monoclinic hafnium oxide, Cu–Zr defect pair (Cu_{i}–Zr_{Hf}), charge +2, spin 1/2, about C1 symmetry, nucleus: Cu with 4 O at 1.90 to 1.91 Å and 2 Hf at 2.55 Å, part of the defect and with the most spin; r2SCAN on HSE06 geometries (remark: not checked against measurements); nuclear quadrupole coupling constant e²qQ/h of ⁶³Cu 8.27 MHz